Simulation summary

CrCo2Ir (Cmcm)
functional: DFT-r2SCAN
EFG V_zz (Cr): 1.20 ×10²¹ V/m²
EFG asymmetry parameter η at the Cr site: 0.91
absolute value of the nuclear quadrupole coupling constant of chromium: 4.36 MHz
highest-frequency Cr NQR line: 2.46 MHz
EFG V_zz (Co): 1.32 ×10²¹ V/m²
EFG asymmetry parameter η at the Co site: 0.42